boron on the Si sublattice at the Σ11 (113)[1-10] symmetric tilt grain boundary in fluorite CoSi2, GB solute coverage = 1.07 atoms nm⁻² / RPBE (remark: not checked against measurements) / segregation energy from the same sort of site in bulk CoSi2 (negative if bound) (most stable site) -1.06 eV